[EAM (force field)] AgAu (P-6m2), (11-20) facet, 5.7 Å film: surface energy per unit area = 1.11 J m-2
[PBEsol+U] titania(B) (C2/m), (100) facet, 17.3 Å film: EA = 4.01 eV; vs lab value: TiO2 (phase not stated): electron affinity 4.1 eV